1. TaNbMo2Se8 (Cm): LDA (remark: doubtful: it includes the strain energy of another functional's geometry) alloy formation enthalpy from the C2/m parent compounds TaMoSe$_4$ and NbMoSe$_4$ 0.081 meV per atom